Formula; Space group; Method; Bulk elastic modulus [GPa]
MgTaAu₆ intermetallic; P4/mmm, no. 123; GGA-PBEsol; 154
MgCd₂HgSe₄ (magnesium cadmium mercury selenide); P3m1, no. 156; HSE; 50
Y₄SnSbS₂; P2/m, no. 10; GGA-PBEsol; 75
Sc₄NO₃; Pm3̄m, no. 221; r²SCAN; 199
Sc₂TiPd intermetallic; P4/mmm, no. 123; r²SCAN; 94
LaTiFe2Ge2; P-3m1; SevenNet-l3i5 (machine-learned potential); 100
FePt₃Ni₁₂ intermetallic; P4/mmm, no. 123; EAM (force field); 197
Tl₂MnF₆ (thallium manganese fluoride); P3̄m1, no. 164; GGA-PBEsol; 28
LiScTi₂O₆ (lithium scandium titanium oxide); R3, no. 146; SevenNet-l3i5 (machine-learned potential); 127
Y₃TiO (yttrium titanium oxide); Pm3̄m, no. 221; GGA-PBEsol; 75
Ag3Rh3Ir6Al4; Cm; r²SCAN; 218
L21 TiRu₂Ga; -; r²SCAN; 232